First-principles data

HfO$_{2}$(001) (monoclinic, clean surface), surface Hf atom (bonded to 4 O, and to C of the adsorbate; 0.8 Å below the adsorbate-free surface's top heavy atom) beside reacted AlMe3 (split into C2H6Al (on Hf and O) and CH3 (on Hf)), areal coverage of 0.95 per square nanometer | r²SCAN+rVV10 (remark: the surface is metastable, as it has a lower form; other products may be lower) | minimum bond distance r$_{min}$(Hf–O) 1.93 Å | Hf-O bond length (max) 2.20 Å | Hf(surface)-C(adsorbate) bond distance 2.24 Å
bare Cu(111) surface, Hf atom (bonded to 4 O, and to 2 Cu of the surface) of intact adsorbed Hf(OMe)4, areal coverage of 1.14 per square nanometer | r²SCAN+rVV10 | minimum bond distance r$_{min}$(Hf–O) 1.89 Å | Hf-O bond length (max) 2.06 Å | minimum Hf–Cu bond distance to the substrate 2.82 Å | d$_{max}$(Hf–Cu) to the surface 3.12 Å | height above the topmost non-hydrogen atom of the adsorbate-free surface 2.6 Å
α-cristobalite SiO$_{2}$(101) surface with 4.9 single silanol groups per nm², Hf atom (in C6H20Hf2N3O3; bonded to 3 O, and to 2 O of the surface) of the adsorbed product of the step Hf-O-H* + Hf(NMe2)4 → Hf-O-Hf(NMe2)3* + HNMe2 (earlier: HfCl4 binds at O-H and loses Cl as HCl, then H2O replaces the grafted group's Cl with OH, releasing HCl (three times)), areal coverage of 0.61 per square nanometer | r²SCAN+rVV10 (remark: the product may have lower forms) | minimum bond distance r$_{min}$(Hf–O) 1.92 Å | Hf-O bond length (max) 2.03 Å | minimum Hf–O bond distance to the substrate 1.96 Å | d$_{max}$(Hf–O) to the surface 2.29 Å | height above the topmost non-hydrogen atom of the adsorbate-free surface 1.2 Å